First-principles data

Within B3LYP, Cu3AuI4 (P-43m) (remark: doubtful: it includes the strain energy of another functional's geometry) is found to have an alloy formation enthalpy from the F-43m parent compounds CuI and AuI of 5.164 meV atom⁻¹.
Within rSCAN, CuAu3I4 (P-43m) is found to have an alloy formation enthalpy from the F-43m parent compounds CuI and AuI of 3.316 meV atom⁻¹.